First-principles data

According to r²SCAN+U, PuVO<sub>5</sub> [C2/c] has a formation energy from the elements of -2.6 eV per atom.
According to r²SCAN+rVV10, C<sub>22</sub>H<sub>40</sub>N<sub>6</sub>NiO<sub>2</sub> [P-1] has a formation energy from the elements of -0.2 eV per atom.
According to DFT (r2SCAN), V<sub>2</sub>Ni<sub>3</sub>Pt<sub>4</sub> [C2/m] has a formation energy from the elements of -0.4 eV per atom.
According to r²SCAN+U, La<sub>3</sub>GdCu<sub>2</sub>O<sub>8</sub> [P4mm] has a formation energy from the elements of -2.9 eV per atom.
At the DFT (r2SCAN) level, IrB [P-6m2] shows a formation energy from the elements of -0.2 eV per atom.
At the DFT (r2SCAN) level, Y<sub>3</sub>Mg<sub>4</sub>S<sub>8</sub> [C2/m] shows a formation energy from the elements of -1.9 eV per atom.
At the DFT (r2SCAN) level, CaScPt2Ga4 [Amm2] shows a formation energy from the elements of -0.9 eV per atom.
According to r²SCAN+U+rVV10, RbCu<sub>2</sub>ZrCl<sub>8</sub> [P-1] has a formation energy from the elements of -1.5 eV per atom.
According to r²SCAN+rVV10, Tl3USb2Se6 [C2/m] has a formation energy from the elements of -0.7 eV per atom.
According to DFT (r2SCAN), CrMnRhSi [F-43m] has a formation energy from the elements of -0.5 eV per atom.
According to DFT (r2SCAN), PdCu<sub>9</sub>Au<sub>2</sub> [P4/mmm] has a formation energy from the elements of -0.1 eV per atom.
According to r²SCAN+rVV10, Y2AgSe [R-3m] has a formation energy from the elements of -1.1 eV per atom.
At the r²SCAN+U level, Sr<sub>6</sub>Mn<sub>3</sub>FeO<sub>14</sub> [Amm2] shows a formation energy from the elements of -2.6 eV per atom.
According to DFT (r2SCAN), Ta<sub>2</sub>RhCu [P4mm] has a formation energy from the elements of -0.2 eV per atom.
At the DFT (r2SCAN) level, Ni<sub>5</sub>In<sub>3</sub> [Cmmm] shows a formation energy from the elements of -0.1 eV per atom.
According to DFT (r2SCAN), Ni<sub>2</sub>PtSi [I4/mcm] has a formation energy from the elements of -0.5 eV per atom.
At the r²SCAN+rVV10 level, C7H4IN [P21/c] shows a formation energy from the elements of 0.1 eV per atom.
According to DFT (r2SCAN), SrMg<sub>3</sub>Pt<sub>2</sub> [C2/m] has a formation energy from the elements of -0.7 eV per atom.
According to DFT (r2SCAN), KNa<sub>11</sub> [P6/mmm] has a formation energy from the elements of 0.0 eV per atom.
According to DFT (r2SCAN), Fe2NiSi [I4/mmm] has a formation energy from the elements of -0.3 eV per atom.
According to DFT (r2SCAN), Sc<sub>3</sub>NbRh<sub>4</sub> [P4/mmm] has a formation energy from the elements of -0.9 eV per atom.
According to r²SCAN+rVV10, CsCu<sub>2</sub>Cl<sub>3</sub> [Cmcm] has a formation energy from the elements of -1.2 eV per atom.
According to DFT (r2SCAN), ZrZnIn [C2/m] has a formation energy from the elements of -0.4 eV per atom.
At the DFT (r2SCAN) level, Cu<sub>12</sub>Zn<sub>3</sub>Si [P4/mmm] shows a formation energy from the elements of -0.1 eV per atom.